Computed values

Task: estimate the PBEsol result for cubic perovskite barium ruthenate (space group Pm3̄m, #221) (remark: doubtful).
Answer: largest spin moment on one atom 1.119 μB

Q: What does PBEsol give for C2/c clinoferrosilite (ferrous metasilicate) (alternating spin-up and spin-down (001) planes)?
A: The largest spin moment on one atom is 3.531 μB and the energy relative to the ferromagnetic start is 108.0 meV per Fe atom.

Task: estimate the LDA result for spinel nickel germanate ((001) biaxial strain, ε = +1.5%).
Answer: largest spin moment on one atom 1.528 μB
In the lab, unstrained Ni2GeO4 (cubic, Fd-3m) shows an ordered moment of 2.2 μB (for Ni, 4.2 K).

Task: estimate the r2SCAN result for Sr3LaCoO6 (space group R-3c).
Answer: largest spin moment on one atom 0.000 μB